According to EAM (force field), iron palladium (space group P6₃/mmc) has an elastic modulus C44 of 36.26 GPa, a VRH Poisson's ratio of 0.367, a longitudinal acoustic velocity (polycrystalline average) of 4.686 km/s, a polycrystalline transverse sound velocity of 2.145 km/s and a Debye temperature (elastic) of 303.7 K. According to optB88-vdW, TaNb4N5 (space group C2/m) has an average volume per atom of 11 Å³/atom. According to MACE-MPA-0 (machine-learned potential), MnFe₃N (space group P4/mmm) (sheared by +2.25% between the [001] and [110] axes) has an E(ε) − E(0) of 1.675 meV/atom and a shear stress σs of 2.243 GPa. At the r2SCAN+D3(BJ) level, Sn3S4Se2 (space group Cm) (-1.5% biaxial strain in the (001) plane) shows a mh* (harmonic average over directions) of 0.639 m₀, an E(ε) − E(0) of 5.465 meV/atom and an avg. in-plane stress (+ = tension) of -2.451 GPa.